Compound & System & Method & Remark & O character at the bottom of the conduction band [%] & Spin splitting at the bottom of the conduction band (E_minority − E_majority) [eV] \\
\hline
3C-SiC:O (F-43m, [O] = 1.5×10²¹ cm⁻³, 3.12% of Si sites) & periodic dopants (q = 0, site sym. mm2), undoped r2SCAN cell, w/o SOC & LAK on r2SCAN geometries & not checked against measurements & 1.4 & -0.018 \\